TS2 (Sn(OH)$_3$-OSn(OH)$_3$ + H$_3$PO$_4$, Sn–O cleavage, SnO$_2$ cluster model, aq.), no further explicit waters, etchant at 1 mol/L, a path on which the metal first binds the new group; at this point: Sn-O forms and H transfer; B3LYP-D4/C-PCM; Sn-O distance (bond to the leaving group) 2.154 Å; magnitude of the imaginary frequency 103 cm-1; Sn-O distance (forming bond) 2.665 Å; angle between the forming bond and the bond to the leaving group 65 degrees
aqueous SnF3-OSi(OH)3, before any attack on the bond shown by the dash; B3LYP-D4/C-PCM; Sn-O distance (bond to the leaving group) 1.927 Å